Computed values

PET-OMAD-S (machine-learned potential) gives trigonal Ga2NAs (space group P3m1) a volume of 16.7 Å³ per atom.